| Crystal | System | Method | Surface work function in the presence of the adsorbate [eV] |
|---|---|---|---|
| pristine ruthenium (0001) substrate | adsorbed atomic S, at a coverage of 0.99/nm² | r²SCAN on r²SCAN+rVV10 geometries | 5.10 |